| formula | space group | case | theory | remark | result |
|---|---|---|---|---|---|
| Cu7InO4 | C2/m | +0.5% axial strain in the [001] direction | MACE-MPA-0+D3(BJ) (machine-learned potential) | - | energy relative to the unstrained cell 0.018 meV/atom; uniaxial stress, positive in tension 0.076 GPa |
| ordered Hf0.75Zr0.25O2 | P-4m2 | biaxial ε∥ = +1.2%, (001) plane | PBE | - | energy relative to the unstrained cell 5.317 meV/atom; mean in-plane stress, positive in tension 6.496 GPa |
| ScSi4Zr3 | Imm2 | +3% biaxial strain in (001), no Poisson relaxation | MACE-MPA-0 (machine-learned potential) | - | energy relative to the unstrained cell 30.88 meV/atom; mean in-plane stress, positive in tension 8.531 GPa |
| CoMn3Ni4 | Cmmm | biaxial ε∥ = -0.8%, (001) plane | MEAM (force field) | doubtful: it relaxed to a cell whose proportions differ from the given one's by over 8% | energy relative to the unstrained cell 1.378 meV/atom; mean in-plane stress, positive in tension -2.417 GPa |
| Ba2O6SnTi | P4/mmm | -0.5% axial strain in the [100] direction | PET-OMat-S (machine-learned potential) | - | energy relative to the unstrained cell 0.232 meV/atom; uniaxial stress, positive in tension -1.074 GPa |
| As5In6P | Cm | -4.5% biaxial strain in (100), no Poisson relaxation | r2SCAN | - | energy relative to the unstrained cell 52.08 meV/atom; mean in-plane stress, positive in tension -7.317 GPa |
| ordered Ge0.25Si0.75O2 | P321 | biaxial ε∥ = +1%, (0001) plane | MACE-MPA-0+D3(BJ) (machine-learned potential) | - | energy relative to the unstrained cell 0.701 meV/atom; mean in-plane stress, positive in tension 0.674 GPa |
| CuPt-type In0.5Al0.5P | - | -4.5% biaxial strain in (0001), no Poisson relaxation | PBEsol+D3(BJ) | - | energy relative to the unstrained cell 61.00 meV/atom; mean in-plane stress, positive in tension -10.49 GPa |
| HfSSe | P2/m | biaxial ε∥ = +1.5%, (100) plane | rev-vdW-DF2 | - | energy relative to the unstrained cell 4.997 meV/atom; mean in-plane stress, positive in tension 2.206 GPa |
| vanadyl arsenate (VAsO5) | P-1 | biaxial ε∥ = +1%, (001) plane | vdW-DF2 | - | energy relative to the unstrained cell 1.147 meV/atom; mean in-plane stress, positive in tension 1.152 GPa |
| Ba2TaSnO6 | P4/mmm | +3.6% biaxial strain in the (001) plane, other dimensions held | PBEsol | doubtful | energy relative to the unstrained cell 39.23 meV/atom |
| CoNi4Si10 | I4/mmm | +1% biaxial strain in (001), no Poisson relaxation | GFN1-xTB (tight binding) | - | energy relative to the unstrained cell 2.138 meV/atom; mean in-plane stress, positive in tension 2.187 GPa |
| C | Fd-3m | +1.2% biaxial strain in the (001) plane | LCBOP (force field) | - | energy relative to the unstrained cell 5.725 meV/atom; mean in-plane stress, positive in tension 13.10 GPa |
| PtPdSi | F-43m | +3% biaxial strain in the (001) plane | BLYP | doubtful | energy relative to the unstrained cell 11.74 meV/atom |
| AlCl6Cs2Na | Fm-3m | biaxial ε∥ = -3%, (001) plane | PBEsol | - | energy relative to the unstrained cell 8.382 meV/atom; mean in-plane stress, positive in tension -1.812 GPa |
| AlN4Sc2Y | C2 | biaxial ε∥ = -0.75%, (100) plane | PET-MAD-S 1.6 (machine-learned potential) | - | energy relative to the unstrained cell 1.776 meV/atom; mean in-plane stress, positive in tension -3.408 GPa |
| GeSiW | Amm2 | +1% axial strain in the [010] direction | PBE | - | energy relative to the unstrained cell 1.659 meV/atom; uniaxial stress, positive in tension 3.753 GPa |
| Al6AsP5 | P3m1 | +2% biaxial strain in (0001), no Poisson relaxation | LDA | - | energy relative to the unstrained cell 10.45 meV/atom; mean in-plane stress, positive in tension 3.941 GPa |
| SrMgSe2 | R-3m | +1.5% biaxial strain in the (0001) plane | PET-OMat-S+D3(BJ) (machine-learned potential) | - | energy relative to the unstrained cell 3.365 meV/atom; mean in-plane stress, positive in tension 1.431 GPa |
| MgZnO2 | P3m1 | -0.5% biaxial strain in the (0001) plane | rigid-ion Morse (force field) | - | energy relative to the unstrained cell 0.293 meV/atom; mean in-plane stress, positive in tension -0.799 GPa |
| ordered Sn0.375Ge0.375Si0.25 | Pmm2 | +1% axial strain in the [010] direction | PBEsol | - | energy relative to the unstrained cell 0.742 meV/atom; uniaxial stress, positive in tension 0.968 GPa |
| ordered AlSb0.25P0.25As0.5 | Pm | biaxial ε∥ = -1%, (001) plane | GFN1-xTB (tight binding) | - | energy relative to the unstrained cell 1.721 meV/atom; mean in-plane stress, positive in tension -1.282 GPa |
| Pb5S5Se2Sn2 | R3m | +3% biaxial strain in (10-10), no Poisson relaxation | LDA | - | energy relative to the unstrained cell 16.95 meV/atom; mean in-plane stress, positive in tension 3.168 GPa |
| MnCoNi6 | P4/mmm | +2% uniaxial strain along [001] | MEAM (force field) | - | energy relative to the unstrained cell 1.994 meV/atom; uniaxial stress, positive in tension 2.909 GPa |